Computed values

LaTiNi2Ge2 (P-3m1) was studied in GGA-PBEsol, where its bulk elastic modulus equals 124 GPa.

Within GGA-PBEsol, WIrGe (F-43m) is found to have a bulk elastic modulus of 232 GPa.

In3Ga2B2Bi7 (R3m) was studied in PET-OMAD-S (machine-learned potential), where its bulk elastic modulus equals 42 GPa.

Cs2ZrCl4Br2 (C2/m) was studied in GGA-PBEsol, where its bulk elastic modulus equals 12 GPa.